DFT results

r2SCAN+rVV10 predicts that the reaction Al-O + HF → Al-F + H-O of one molecule with one Al-O bond in glassy Al<sub>2</sub>O<sub>3</sub> (at one 1.91 Å bond picked as typical, with the attacked Al bonded to 5 O, and the leaving O to 4 Al at angles of 91°, 92° and 156° to the bond, in the product) (remark: a learned potential made the glass; the molecule splits at another bond first; the attacked bond doesn't fully break) has a Bader charge on Al at the site of attack of 2.52 e, a Bader charge on the leaving O atom of -1.59 e, a Bader charge of the fluorine from the molecule of -0.85 e and a Bader charge of the transferred hydrogen of 0.67 e. r2SCAN+rVV10 predicts that the reaction Al-N + NH3 → Al-NH2 + H-N of one molecule with one Al-N bond in glassy AlN (at one 1.9 Å bond picked as typical, with the attacked Al bonded to 4 N, and the leaving N to 4 Al at angles of 112°, 116° and 121° to the bond, at the transition state) (remark: a learned potential made the glass; other bonds change too; the attacked bond doesn't fully break) has a Bader charge on Al at the site of attack of 2.41 e, a Bader charge on the leaving N atom of -2.23 e, a Bader charge of the nitrogen from the molecule of -1.53 e and a Bader charge of the transferred hydrogen of 0.46 e. r2SCAN+rVV10 gives the reaction Al-O + NH3 → Al-NH2 + H-O of one molecule with one Al-O bond in amorphous Zr2Al2O7 (at one 1.85 Å bond picked as typical, with the attacked Al bonded to 6 O, and the leaving O to 2 Al and 1 Zr at angles of 111° and 114° to the bond, with the molecule beside it, before it reacts) (remark: a learned potential made the glass; other bonds change too) a Bader charge on Al at the site of attack of 2.50 e, a Bader charge on the leaving O atom of -1.55 e, a Bader charge of the nitrogen from the molecule of -1.67 e and a Bader charge of the transferred hydrogen of 0.50 e.